* baddeleyite (O₂Zr), Vac_{O}–La_{Zr} center, charge -2, spin 1/2, on the O site with 3 Zr at a mean 2.09 Å, about C1 symmetry, nucleus: Zr with 6 O at 2.05 to 2.35 Å, 3.31 Å from the atom with the most spin: PBEsol on HSE06 geometries (remark: hardly checked against measurements for such a metal; much of the isotropic part may be the PAW potential's error; the isotropic part is numerically unsure by about 3 MHz; the orbital term is left out, and may be large; the isotropic part lacks core polarization) isotropic ⁹¹Zr hyperfine coupling a -6.26 MHz